First-principles data

VMnO$_3$ (R$\bar{3}$, no. 148) by PBE → magnetic moment 0.8 μB per atom
NiCo$_3$SiGe (P3m1, no. 156) by PBEsol → magnetic moment 0.2 μB per atom
tetragonal molybdenum dioxide by LDA → magnetic moment 0.4 μB per atom
Ni$_3$Hg$_3$B$_4$O$_{12}$ (R3, no. 146) by r²SCAN → magnetic moment 0.1 μB per atom
Fe$_2$Ta (Fd$\bar{3}$m, no. 227), constrained to the ZrFe$_2$ lattice by revPBE → magnetic moment 1.1 μB per atom
CoAg (R-3m), spins alternating (11-20) planes by WC → magnetic moment 0.0 μB per atom
cobalt(II) sulfate (CoSO$_4$) (Cmcm, no. 63), (100) in-plane biaxial strain of -2.4% by PBE → magnetic moment 0.5 μB per atom
MoVS2Se2 (P3m1) by LDA → magnetic moment 0.1 μB per atom
Cr$_2$Ca$_2$BO$_7$ (P$\bar{4}$2$_1$m, no. 113) by r²SCAN → magnetic moment 0.4 μB per atom
Ni$_2$PtCoFe$_4$ (P4/mmm, no. 123) by PBE → magnetic moment 1.7 μB per atom
NiPt$_2$Co (P3m1, no. 156), (0001) in-plane biaxial strain of -1.5% by WC → magnetic moment 0.8 μB per atom
iron monoaluminide (FeAl) (Pm$\bar{3}$m, no. 221), +2% biaxial strain in (001), no Poisson relaxation by PBE → magnetic moment 0.4 μB per atom
NbTaCr$_2$O$_8$ (Amm2, no. 38) by PBE+U → magnetic moment 0.0 μB per atom
Fe$_3$K$_2$Ge$_5$O$_{14}$ (P$\bar{1}$, no. 2) by PBE+U → magnetic moment 0.2 μB per atom
VHfSe$_4$ (P2/m, no. 10), (100) in-plane biaxial strain of -0.75% by PBE+D3(BJ) → magnetic moment 0.2 μB per atom
CoAlCu2 (P4mm) by SCAN → magnetic moment 0.2 μB per atom
MnRb$_5$Ge$_8$ (R$\bar{3}$m, no. 166) by PBE → magnetic moment 0.3 μB per atom
NiCo$_6$Fe$_2$Si$_3$ (I4/mmm, no. 139), under uniaxial strain of +2% in the [100] direction by r²SCAN → magnetic moment 1.2 μB per atom
MnIn$_2$CoO$_6$ (P2$_1$/c, no. 14) by PBE+U → magnetic moment 0.6 μB per atom
NiCo$_2$Mn (Pmma, no. 51), under uniaxial strain of +2% in the [010] direction by PBE → magnetic moment 1.4 μB per atom
Mn3GaN (Pm-3m) by PBEsol → magnetic moment 0.6 μB per atom
CaFeO2 (P4/mmm) by revPBE → magnetic moment 0.7 μB per atom
LiCuFeO2 (Pnma) by r²SCAN → magnetic moment 0.0 μB per atom
TiTa3Co8 (P-4m2) by PBE (remark: doubtful: the run may have ended in a false, metastable or unconverged electronic or spin state) → magnetic moment 0.0 μB per atom
AlCuAgCo (I$\bar{4}$m2, no. 119), +2% biaxial strain in (001), no Poisson relaxation by PBEsol → magnetic moment 0.0 μB per atom
Ba2FeNbO6 (P4/mmm) by AM05 (remark: not the ground state) → magnetic moment 0.4 μB per atom
LiVNbO4 (P4322) by LDA (remark: not the ground state) → magnetic moment 0.4 μB per atom
hexagonal chromium monotelluride, (0001) in-plane biaxial strain of +1% by PBEsol (remark: not the ground state) → magnetic moment 0.0 μB per atom; vs experimental value: unstrained CrTe (hexagonal pyrrhotite structure, P63/mmc): saturation moment per atom = 1.2 μB (0 K)
ZnNi3O4 (R-3m), +2% biaxial strain in the (0001) plane, other dimensions held by vdW-DF → magnetic moment 0.0 μB per atom
Al$_2$PtCo (P4/mmm, no. 123), constrained to the CoNiAl$_2$ lattice by PBE → magnetic moment 0.2 μB per atom
Cu$_3$AgCo$_2$ (Pm, no. 6) by PBEsol → magnetic moment 0.5 μB per atom
NaFeCrO4 (P4322) by r²SCAN → magnetic moment 0.4 μB per atom